DFT results

V_O near the a-HfO2/a-InGa3Zn2O8 interface, 6.3 Å into the amorphous InGa3Zn2O8 from interface 1, total charge +2, reaction: H in the O vacancy + H on a nearby anion → the vacancy + H2
functional: DFT-HSE06
remark: one path at one site in one model; the H2 is bound to the site; a doubtful saddle; an unconfirmed saddle; not checked against measurements
activation barrier in the forward direction: 1.24 eV

bare NiAl(110) surface, surface Al atom (bonded to 6 Ni and 3 Al, and to O of the adsorbate; 0.2 Å above the adsorbate-free surface's top heavy atom) beside intact adsorbed N2O, adsorbed at a surface density of 1.08 × 10¹⁴ per cm²
functional: PBEsol ΔSCF on r2SCAN+rVV10 geometries
remark: its lab check passed, but had no case like this; its calibration, in a metal, may not carry over; at best metastable, as a reacted form is lower
Al 2p3/2 binding energy (referenced to the Fermi level, calibrated to one measured line): 72.69 eV

thermal ALD of Mo on Mo(110) from Mo(PhMe)2, then O3, then H2, doses: 10 Pa for 2 s then 100 Pa for 10 s then 100 Pa for 10 s, with 5 s purges
functional: a mean-field microkinetic model on rev-vdW-DF2 (worse than guessing on published processes)
remark: this model missed its lab check; depends on steps whose barriers are unknown; the model has no sink for the precursor's carbon, so any that stays limits growth; no sign that the precursor is stable; saturation is unsure, as dense layers rebuild the surface; rests on which adsorbates are assumed to crowd each other; the precursor may go on decomposing, so the real window may end far lower; the film may be impure
upper edge of the ALD window within the scanned range of 50 to 400 °C: 400 °C

neutral complex [Cu(C6H6O7)(H2O)3] in water, octahedral, doublet, ligand bound by 1 alcohol OH and 2 carboxyl O, protonated at carboxyl O and coordinated alcohol O; ligand, in any protonation state: citrate
functional: ωB97M-V/SMD//B3LYP-D4 with no outer waters
Cu–ligand Wiberg bond order (carboxyl O donor): 0.23
Wiberg bond order from Cu to the ligand's alcohol OH: 0.06
lowest Cu–O(H2O) WBI: 0.06
maximum copper–water bond order (Wiberg): 0.15

a free-standing (001) film of 6 cation layers cut from antipolar orthorhombic (Pbca) Hf0.5Zr0.5O2, indexed on a 10.0 × 5.2 × 5.1 Å cell, Hf and Zr in alternate planes, with 5 H2O taken up on each face per 53 Å² cell
functional: r2SCAN+rVV10
remark: the same calculation in HSE06 missed its lab check; some molecules are loosely bound and turn easily; sensitive to the arrangement of H; the k-mesh can miss a band edge
bulk-referenced ionization potential (average of the two surfaces): 6.55 eV

α-quartz SiO2 (space group P3221), interstitial B, charge +2, spin 1/2, about C1 symmetry, nucleus: Si with 4 O at 1.58 to 1.77 Å, 2.86 Å from the atom with the most spin
functional: DD-PBE0 on HSE06 geometries
remark: this charge is never the stable one; the isotropic part lacks core polarization
isotropic ²⁹Si hyperfine parameter A_iso: -39.1 MHz
anisotropic part b of the silicon-29 hyperfine interaction (where A∥ = a + 2b): -2.53 MHz

HfO2 in the monoclinic P21/c phase with Zr on 25% of cation sites, the dopants occupying adjacent cation planes in turn, planes perpendicular to the polar-phase b axis, σ = 0, Hf24Zr8O64 supercell
functional: r2SCAN+rVV10
remark: not checked against measurements
energy difference from the polar Pca2_1 phase, E − E(Pca2_1): -41.3 meV per formula unit

Hf(OEt)4 adsorbed on β-Si3N4(0001) with 6.0 F and 6.0 NH per nm², molecular adsorption, coverage 0.67 nm⁻²
functional: rev-vdW-DF2//r2SCAN+rVV10
remark: not checked against measurements; counts from the monomer, though the vapour can be largely dimers
E_ads (negative for stable adsorption): -0.84 eV

gaseous ZrCl3(thf), name: trichloro(tetrahydrofuran)zirconium
functional: ωB97M-V//ωB97X-D3(BJ)
remark: not checked against measurements; a ground state's spin is unsure; spin-contaminated
adiabatic electron affinity (AEA): 0.70 eV

a-InGaZnO4 (cooling rate 270 K/ps), O atom (bonded to 1 Ga and 2 Zn; 1.82 Å from the defect) at interstitial H (charge -1; as a hydroxyl; nearest metals Ga at 2.3 Å, Ga at 2.3 Å, Zn at 2.4 Å, Zn at 2.5 Å and In at 3.2 Å)
functional: DFT-r2SCAN
remark: such values missed their lab check; a learned potential made the glass; metals trap two of the electrons, and in HSE06 such forms are almost never as stable as charge +1; includes a lasting rearrangement of the glass
¹⁷O C_Q: 4.99 MHz
quadrupolar asymmetry parameter ηQ: 0.38

NiB (space group #63)
functional: DFT-PBEsol
remark: not checked against measurements
ħ²ω_p² (Drude, E ∥ a): 17.5 eV²
square of the intraband plasma energy along the b axis: 25.4 eV²
square of the intraband plasma energy along the c axis: 31.2 eV²

gaseous Mo(EtCp)⁺, rearranged, cation of: (ethylcyclopentadienyl)molybdenum
functional: ωB97M-V//ωB97X-D3(BJ)
2S+1 (ground state): 3